Within DFT-r2SCAN, La2RuZn (P21/m) is found to have a unscreened plasma energy of free electrons of 3.02 eV, a least unscreened plasma energy over polarisations of 2.68 eV, a lowest plasmon of 12.07 eV, a plasmonic quality −ε1/ε2 at 633 nm of 0.09, a sunlight absorbed by an opaque piece of 39 % and a daylight through a 10 nm film of 19 %.

A15 Zr₃Au was studied in DFT-r2SCAN, where its unscreened plasma energy of free electrons equals 3.74 eV, its lowest plasmon equals 15.71 eV, its plasmonic quality −ε1/ε2 at 633 nm equals 0.64, its sunlight absorbed by an opaque piece equals 33 %, its daylight through a 10 nm film equals 20 % and its mean interband ε2 from 800 to 2500 nm equals 50.

Within r2SCAN+rVV10, Nb₂WS₆ (C2/m) is found to have a unscreened plasma energy of free electrons of 1.83 eV, a least unscreened plasma energy over polarisations of 1.02 eV, a lowest plasmon of 21.79 eV, a sunlight absorbed by an opaque piece of 61 %, a daylight through a 10 nm film of 32 % and a width of hyperbolic range of 0.22 eV.

Within DFT-r2SCAN, BaNiAs₂ (Cmcm) is found to have a unscreened plasma energy of free electrons of 3.18 eV, a least unscreened plasma energy over polarisations of 1.99 eV, a lowest plasmon of 13.02 eV, a plasmonic quality −ε1/ε2 at 633 nm of 0.12, a sunlight absorbed by an opaque piece of 48 % and a daylight through a 10 nm film of 39 %.

Y6Si5 (Ibam) was studied in DFT-r2SCAN, where its unscreened plasma energy of free electrons equals 1.70 eV, its least unscreened plasma energy over polarisations equals 1.29 eV, its lowest plasmon equals 14.62 eV, its sunlight absorbed by an opaque piece equals 51 %, its daylight through a 10 nm film equals 27 % and its width of hyperbolic range equals 0.00 eV.

Within DFT-r2SCAN, Y₂Rh₂CuSi₃ (Amm2) is found to have a unscreened plasma energy of free electrons of 3.91 eV, a least unscreened plasma energy over polarisations of 3.35 eV, a lowest plasmon of 16.96 eV, a plasmonic quality −ε1/ε2 at 633 nm of 0.18, a sunlight absorbed by an opaque piece of 45 % and a daylight through a 10 nm film of 36 %.

Within DFT-r2SCAN, shandite-type Ni₃In₂S₂ is found to have a unscreened plasma energy of free electrons of 3.23 eV, a least unscreened plasma energy over polarisations of 2.37 eV, a sunlight absorbed by an opaque piece of 52 %, a daylight through a 10 nm film of 36 % and a mean interband ε2 from 800 to 2500 nm of 18.

Within DFT-r2SCAN, YScRu₂ (Fm-3m) is found to have a unscreened plasma energy of free electrons of 6.36 eV, a lowest plasmon of 11.60 eV, a sunlight absorbed by an opaque piece of 40 %, a daylight through a 10 nm film of 34 % and a mean interband ε2 from 800 to 2500 nm of 25.

BaAu₂Sn₂ (I4/mmm) was studied in DFT-r2SCAN, where its unscreened plasma energy of free electrons equals 5.77 eV, its least unscreened plasma energy over polarisations equals 4.01 eV, its lowest plasmon equals 11.41 eV, its plasmonic quality −ε1/ε2 at 633 nm equals 0.72, its sunlight absorbed by an opaque piece equals 36 % and its daylight through a 10 nm film equals 41 %.

Ba₂Sn₇ (R-3m) was studied in DFT-r2SCAN, where its unscreened plasma energy of free electrons equals 3.51 eV, its least unscreened plasma energy over polarisations equals 3.13 eV, its lowest plasmon equals 11.23 eV, its plasmonic quality −ε1/ε2 at 633 nm equals 1.1, its sunlight absorbed by an opaque piece equals 24 % and its daylight through a 10 nm film equals 22 %.

V₅Ga₄ (I4/mmm) was studied in DFT-r2SCAN, where its unscreened plasma energy of free electrons equals 1.95 eV, its lowest plasmon equals 18.24 eV, its sunlight absorbed by an opaque piece equals 45 %, its daylight through a 10 nm film equals 15 % and its mean interband ε2 from 800 to 2500 nm equals 28.

iron trialuminide (FeAl₃) (Cmcm) was studied in DFT-r2SCAN, where its unscreened plasma energy of free electrons equals 3.03 eV, its least unscreened plasma energy over polarisations equals 2.04 eV, its lowest plasmon equals 18.17 eV, its sunlight absorbed by an opaque piece equals 54 %, its daylight through a 10 nm film equals 31 % and its width of hyperbolic range equals 0.00 eV.

Within DFT-r2SCAN, CoNiCu (P3m1) is found to have a unscreened plasma energy of free electrons of 5.08 eV, a least unscreened plasma energy over polarisations of 2.74 eV, a lowest plasmon of 11.27 eV, a plasmonic quality −ε1/ε2 at 633 nm of 0.63, a sunlight absorbed by an opaque piece of 29 % and a daylight through a 10 nm film of 20 %.

Y₂ZrRu₃ (Cmmm) was studied in DFT-r2SCAN, where its unscreened plasma energy of free electrons equals 6.10 eV, its lowest plasmon equals 11.65 eV, its plasmonic quality −ε1/ε2 at 633 nm equals 0.01, its sunlight absorbed by an opaque piece equals 44 %, its daylight through a 10 nm film equals 32 % and its width of hyperbolic range equals 0.00 eV.

Within DFT-r2SCAN, ScMgIr4 (F-43m) is found to have a unscreened plasma energy of free electrons of 3.63 eV, a lowest plasmon of 15.71 eV, a sunlight absorbed by an opaque piece of 32 %, a daylight through a 10 nm film of 9 % and a mean interband ε2 from 800 to 2500 nm of 63.

Within DFT-r2SCAN, ZrIrAs (Imm2) is found to have a unscreened plasma energy of free electrons of 3.56 eV, a least unscreened plasma energy over polarisations of 3.26 eV, a lowest plasmon of 20.68 eV, a sunlight absorbed by an opaque piece of 49 %, a daylight through a 10 nm film of 26 % and a width of hyperbolic range of 0.00 eV.